Formula  Space group  Case  Functional  Volume per atom [Å3/atom]
K2Na3Ag3Se4  #8  -2% biaxial strain parallel to (001)  DFT (PBE)  28